First-principles data

the gas-phase dissociative ionization e⁻ + NEt3 → CH3CH2N(CH2CH2)CH2CH3⁺ (rearranged) + H + 2 e⁻, parent molecule: triethylamine by PBE0-D3(BJ)//ωB97X-D3(BJ) => 0 K thermochemical threshold energy 8.57 eV
decomposition of chemisorbed or physisorbed CH3C(C)CH3 to surface-bound CH3C(C)CH2 and H on Al/Ni-terminated NiAl(110) by harmonic transition-state theory on RPBE//rev-vdW-DF2 (remark: the surface itself rearranges) => base-10 logarithm of the forward reaction rate constant in s⁻¹ at 200 °C -1.5, base-10 logarithm of the forward reaction rate constant in s⁻¹ at 300 °C 0.7, base-10 logarithm of the forward reaction rate constant in s⁻¹ at 400 °C 2.3, log10 of the reverse rate constant in s⁻¹ at 300 °C, per site at unit coverages 7.4
amorphous Ga-Zn oxide (Ga:Zn = 1:5), O atom (bonded to 1 Ga and 3 Zn; 3.94 Å from the defect) at interstitial H (charge +1; as a hydroxyl; nearest metals Zn at 2.3 Å, Zn at 2.4 Å, Zn at 2.5 Å, Zn at 2.7 Å and Zn at 2.7 Å) by r²SCAN (remark: such values missed their lab check; a learned potential made the glass; includes a lasting rearrangement of the glass) => NQCC C_Q for ¹⁷O -2.79 MHz, quadrupolar asymmetry parameter η_Q 0.55
hexagonal rhenium [P6_3/mmc], vacancy-mediated migration of tantalum, on Re's site, paired with a vacancy of Re by r²SCAN (remark: not checked against measurements) => migration energy in the (001) plane 1.69 eV, upper bound on the migration barrier for three-dimensional diffusion 1.77 eV, energy of the highest solute–vacancy exchange transition state above the lowest-energy solute–vacancy pair 0.44 eV, solute–vacancy binding energy (positive = attractive) 0.29 eV
niobium adatom on graphene by r²SCAN+rVV10 (remark: this method missed its lab check on barriers; functionals disagree on its spin) => lowest-barrier direction's hop activation energy 0.219 eV
indium phosphide, germanium dopant on an indium site (Ge_In), in the growth that favours it most, with chemical potentials relative to the elements of -0.04 eV for Ge and -0.71 eV for In by r²SCAN+rVV10 with HSE06 band edges (remark: not checked against measurements) => formation energy (charge +1, Fermi level at VBM) -0.56 eV, defect formation energy E^f for a mid-gap Fermi level 0.15 eV
isolated Mo adatom on Co(0001) whose top layer contains W at a fraction of 1/4 by RPBE (remark: the added element's arrangement is assumed) => d_min(adatom–Co) at the lowest-energy adsorption site 2.22 angstrom, height above the topmost atom of the clean surface at the most stable adsorption site 1.69 angstrom, Bader charge at the preferred adsorption site 0.38 e, Hirshfeld spin moment (absolute value) of the adsorbed atom at its global-minimum adsorption site 0.49 μ_B
a 5-atom Bi cluster on bare monoclinic HfO2(-111), lowest flat-lying form by r²SCAN+rVV10 => minimum Bi–Bi distance within the cluster 2.88 angstrom, shortest bond length to surface O 2.19 angstrom, overall charge state of the cluster from Bader charge analysis 0.24 e, sum of the Hirshfeld spin moments of the cluster atoms 0.9 μ_B, cluster–support adhesion energy, E_adh (gas-phase cluster fixed in the adsorbed geometry as reference, positive for binding) 2.50 eV
LuRuB2 [Pnma], r2SCAN structure, axes b < a < c by r²SCAN with spin–orbit coupling => ballistic conductance per unit area across the (001) plane 0.298 ×10¹⁵ S/m², ballistic conductance per unit area across the (100) plane 0.298 ×10¹⁵ S/m², ballistic conductance per unit area across the (010) plane 0.327 ×10¹⁵ S/m², ballistic conductance per unit area across the (110) plane 0.314 ×10¹⁵ S/m², ballistic conductance per unit area across the (101) plane 0.298 ×10¹⁵ S/m², ballistic conductance per unit area across the (011) plane 0.320 ×10¹⁵ S/m²
SiH2Cl2 on a suspended single layer of MoS2, coverage 0.72 per nm², intact by ωB97M-V//r²SCAN+rVV10 (remark: not checked against measurements) => ΔE_ads (negative means binding) -0.40 eV
rutile TiO2 with 2 Pb_Ti and 2 V_O per 8-f.u. cell, lowest arrangement found, stress-free, space group Cm, the ideal rutile cell's axes a ≤ b, single domain at 0 K and fixed strain by DFT-LDA (remark: the same calculation in r2SCAN+rVV10 missed its lab check; the rutile cell is probably only metastable; the rutile cell is partly reconstructed; the cell is polar, so this may be a frozen ferroelectric's response; undoped rutile TiO2 comes out much too soft) => mean static relative permittivity 54.0, static relative permittivity along the a axis 60.5, static dielectric constant along b 60.5, static relative permittivity along the c axis 41.1
rutile TiO2 with 2 Al for Ti and 1 O vacancy in 16 formula units, lowest arrangement found, (101) film strained 50% of the way to the lattice of RuO2, space group P1 by HSE06 on r²SCAN+rVV10 geometries (remark: not checked against measurements; the rutile cell can't hold a distortion that may lower it; for one orientation of the dopants) => theoretical band gap 3.52 eV